Simulation summary

Formula & Symmetry & Method & Result \\
\hline
double perovskite Cs2AgSbCl6 & - & HSE06 & calculated smallest valence-to-conduction band separation at the same k-point 3.29 eV; calculated energy gap including spin-orbit interaction 2.24 eV; density ρ 3.74 g/cm3; energy above the lowest-energy combination of other phases 4 meV atom⁻¹ \\
tetragonal RbSrSb & P4/nmm, no. 129 & HSE06 & calculated smallest valence-to-conduction band separation at the same k-point 1.92 eV \\
Ba4Ti3Si3O16 & Cmc21 & HSE06 & calculated smallest valence-to-conduction band separation at the same k-point 5.75 eV \\
CdGeO3 ilmenite & - & HSE06 & calculated smallest valence-to-conduction band separation at the same k-point 3.52 eV \\